Computed values

We ran DFT-HSE06 on interstitial H near the interfaces of HfO2 over SiO2 on Si(001) (SiO2/Si(001) interface 1 (upper Si face), 1.4 Å into the a-SiO2, bound to 2 Si in the +1 charge state and 1 Si in the -1 state) (remark: one site in one model; its rebonding leaves an atom further out short of a bond) and found that its net magnetic moment (spin only) in charge state -1 is 0.00 Bohr magnetons, its shortest bond distance from the H atom, to a neighbouring Si, charge state -1 is 1.497 Å and its net atomic charge on the H atom from IAO population analysis, charge state -1 is -0.19 e.